rhombohedral PtNiF2 (space group R-3m, rhombohedral), under biaxial strain of +2.4% in the (0001) plane; r2SCAN+rVV10; lattice strain Δd/d0 of the (0001) planes: -1.485 %